First-principles data

- CoNiPt4 [P4/nmm]: LDA (remark: doubtful: it includes the strain energy of another functional's geometry) formation energy -0.1 eV per atom
- ScInTe2 [P-6m2], 2 + 2 superlattice: PBEsol average volume per atom 29 Å^3/atom